{"compound": "Co2Ir", "space_group": "Cmcm, orthorhombic", "system": "(001) facet, slab: large", "method": "BEEF-vdW, on RPBE's structures", "H adsorption energy (BEEF-vdW) [eV]": -0.34}
{"compound": "Ce2SeS", "space_group": "P4/mmm", "system": "(110) surface", "method": "r2SCAN", "non-dissociative H2 adsorption energy with the r2SCAN functional [eV]": -0.23}
{"compound": "iridium monoboride", "space_group": "P-6m2, hexagonal", "method": "r2SCAN", "volumetric mass density [g cm⁻³]": 15.67, "formation energy ΔE_cp relative to the most competing phases [meV/atom]": 44, "cohesive energy (E_coh) [eV/atom]": 6.84, "DOS at E_F [per eV per atom]": 0.41}
{"compound": "Ru2Ir", "space_group": "Cmcm, orthorhombic", "system": "(001) facet", "method": "RPBE", "remark": "on (001), next to Ru", "RPBE energy barrier for N2 dissociation from the molecularly adsorbed state [eV]": 2.03, "E_a(N2(g) dissociative adsorption, RPBE) [eV]": 1.65, "RPBE dissociative adsorption energy of N2 (adjacent fragments) [eV]": 0.77, "transition-state energy E_TS for dissociative adsorption of N2 with the RPBE functional [eV]": 1.654}
{"compound": "Y9In3N2", "space_group": "P-3m1, trigonal", "system": "(0001) facet", "method": "r2SCAN", "non-dissociative H2 adsorption energy with the r2SCAN functional [eV]": -0.18}
{"compound": "FeNi12Ge3", "space_group": "Im-3m, cubic", "method": "r2SCAN", "mean E_vac for a set of vacancies [eV]": 1.33}
{"compound": "Ho6CoTe2", "space_group": "Amm2, orthorhombic", "method": "r2SCAN", "remark": "4f moments left out", "largest local moment [μ_B]": 1.01, "net magnetization [T]": 0.00, "absolute DOS spin polarization at E_F [%]": 0.00, "energy advantage of parallel spin alignment over the best alternative arrangement [meV per magnetic atom]": -5}
{"compound": "La2BiO2", "space_group": "I4/mmm, tetragonal", "system": "face: (0 0 1), rich: Bi", "method": "r2SCAN+rVV10", "surface energy of the most stable (001) termination in the Bi-rich limit [J m-2]": 0.96, "work function of the energetically preferred (001) termination in the bismuth-rich limit [eV]": 5.10}
{"compound": "La3Pd2Tl3", "space_group": "P-62m, hexagonal", "system": "(11-20) facet", "method": "r2SCAN+rVV10", "specific surface energy [J m-2]": 1.09}
{"compound": "Hg2Cd", "space_group": "I4/mmm, tetragonal", "method": "r2SCAN+rVV10", "volumetric mass density [g cm⁻³]": 12.45, "formation energy ΔE_cp relative to the most competing phases [meV/atom]": 0, "cohesive energy (E_coh) [eV/atom]": 0.95, "DOS at E_F [per eV per atom]": 0.27}
{"compound": "Ac4GeTe3", "space_group": "Cmmm", "method": "r2SCAN+rVV10", "volumetric mass density [g cm⁻³]": 7.69, "formation energy ΔE_cp relative to the most competing phases [meV/atom]": 4, "cohesive energy (E_coh) [eV/atom]": 5.02, "DOS at E_F [per eV per atom]": 0.39}
{"compound": "beta-indium monoselenide", "space_group": "P6_3/mmc, hexagonal", "system": "neutral V_In, at the In-rich extreme", "method": "r2SCAN", "defect formation energy [eV]": 2.77}